DFT results

1. a-InGaO (In:Ga = 2:1), O atom (bonded to 3 In; 2.59 Å from the defect) at an O vacancy with one H 4.1 Å away (charge -1; as H on metal; the missing O was bonded to 1 In and 2 Ga; the metals nearest to the vacant site are In at 1.6 Å, In at 1.6 Å, In at 2.9 Å, In at 3.2 Å and Ga at 3.5 Å): HSE06 on r²SCAN geometries (remark: such values missed their lab check; a learned potential made the glass; metals trap two of the electrons, and in HSE06 such forms are almost never as stable as charge +1) ¹⁷O QCC (C_Q) 6.46 MHz
2. amorphous In-Ga oxide (In:Ga = 1:2), O atom (bonded to 1 In and 2 Ga; 3.71 Å from the defect) at an O vacancy (charge +2; the missing O was bonded to 1 In and 2 Ga; nearest metals Ga at 2.0 Å, Ga at 2.1 Å, In at 2.2 Å, Ga at 3.3 Å and Ga at 3.5 Å): DFT-r2SCAN (remark: such values missed their lab check; a learned potential made the glass) ¹⁷O QCC (C_Q) 5.34 MHz, quadrupolar asymmetry 0.33
3. amorphous Ga-Zn oxide (Ga:Zn = 5:1), O atom (bonded to 2 Ga and 2 Zn at 1.91 to 2.12 Å), defect-free, quenched sample 4: HSE06 on r²SCAN geometries (remark: such values missed their lab check; a learned potential made the glass) ¹⁷O QCC (C_Q) -2.43 MHz
4. amorphous indium gallium zinc oxide with an atomic ratio of In:Ga:Zn = 1:3:2, O atom (bonded to 1 In and 2 Ga; 2.55 Å from the defect) at an O vacancy with one H 2.1 Å away (charge -1; as H on metal; the missing O was bonded to 1 In, 1 Ga and 1 Zn; the metals nearest to the vacant site are Zn at 1.5 Å, Ga at 1.6 Å, In at 2.4 Å, Ga at 3.1 Å and Zn at 3.3 Å): DFT-r2SCAN (remark: such values missed their lab check; a learned potential made the glass; the structure isn't a minimum in HSE06; metals trap two of the electrons, and in HSE06 such forms are almost never as stable as charge +1) ¹⁷O QCC (C_Q) 5.37 MHz, quadrupolar asymmetry 0.68